DFT results

amorphous HfO₂ with an unpassivated surface, etch step NF3(g) → 2 F (each on 1 Hf) + NF (on 1 O), with the surface's Hf-O parted (NF3 breaking its N-F bond), 1.19 nm² cell by r2SCAN+rVV10 (remark: one patch of a glass that a learned potential made) -> interatomic F-N distance in the activated complex (bond cleaved by the reaction) 1.67 Å, ν_imag of the transition state (lower bound) 96 cm-1